Computed values

With transition-state theory on r²SCAN+rVV10 (no better than guessing on published processes), we obtain for the initial uptake of tetrakis(tert-butoxo)hafnium after the inhibitor butylphosphonic acid (100 Pa; a full layer wherever it stays) on bare Cu(111) surface relative to amorphous HfO2 with 6.7 OH nm⁻² (precursor partial pressure 10 Pa) (remark: this method missed its lab check on sticking probabilities; first steps on ideal surfaces, not a film's selectivity; one patch of a glass that a learned potential made; this approach missed its lab check on selectivity; uptake on Cu(111) is rough; uptake on HfO2 is rough) a lg of the substrate-to-substrate uptake rate ratio, Cu(111) divided by HfO2, T = 150 °C of -28.3, a lg of the substrate-to-substrate uptake rate ratio, Cu(111) divided by HfO2, T = 250 °C of -22.6 and a lg of the substrate-to-substrate uptake rate ratio, Cu(111) divided by HfO2, T = 350 °C of -18.8.